tetragonal In<sub>2</sub>GeTe (I-42d, #122) | PET-OMat-S (machine-learned potential) (remark: without LO-TO splitting) | top optical phonon 225 cm⁻¹